Simulation summary

CaInVF6 (P312) was studied in r²SCAN+U, where its volume magnetization μ$_{0M}$ equals 0.15 T.
Ba2NpTiS6 (Fm-3m) was studied in r²SCAN+rVV10, where its volume magnetization μ$_{0M}$ equals 0.14 T.
Within r²SCAN+U, Ni$_{13}$Al$_{4}$Sb$_{2}$Si$_{2}$O$_{28}$ (C2/m, monoclinic) is found to have a volume magnetization μ$_{0M}$ of 0.32 T.
Mg$_{3}$NiPd$_{2}$ (P4/mmm, tetragonal) was studied in r2SCAN, where its volume magnetization μ$_{0M}$ equals 0.032 T and its electron spin polarisation at ε$_{F}$ equals 5 %.
Fe4RhPt (Cmmm) was studied in r2SCAN, where its volume magnetization μ$_{0M}$ equals 2.02 T and its electron spin polarisation at ε$_{F}$ equals -68 %.
Within r2SCAN, Ba$_{2}$MgSbO$_{6}$ (Fm$\bar{3}$m, cubic) is found to have a volume magnetization μ$_{0M}$ of 0.085 T and an electron spin polarisation at ε$_{F}$ of -99 %.
Within r2SCAN, Sc$_{12}$Cu$_{5}$Sn (Immm, orthorhombic) is found to have a volume magnetization μ$_{0M}$ of 0.019 T and an electron spin polarisation at ε$_{F}$ of -4 %.
TiMn$_{2}$Ga$_{4}$ (I4/mmm, tetragonal) was studied in r2SCAN, where its volume magnetization μ$_{0M}$ equals 0.56 T and its electron spin polarisation at ε$_{F}$ equals -25 %.
Cs$_{3}$Cu$_{2}$MnCl$_{9}$ (P$\bar{3}$m1, trigonal) was studied in r²SCAN+U+rVV10, where its volume magnetization μ$_{0M}$ equals 0.096 T and its electron spin polarisation at ε$_{F}$ equals 100 %.
Within r2SCAN, Hf4NiIr3 (I4/mmm) is found to have a volume magnetization μ$_{0M}$ of 0.028 T and an electron spin polarisation at ε$_{F}$ of -6 %.
Within r2SCAN, La3FeCu (C2/m) is found to have a volume magnetization μ$_{0M}$ of 0.23 T and an electron spin polarisation at ε$_{F}$ of -15 %.
Within r²SCAN+U, Ca$_{5}$Cr$_{3}$O$_{13}$ (P1, triclinic) is found to have a volume magnetization μ$_{0M}$ of 0.082 T.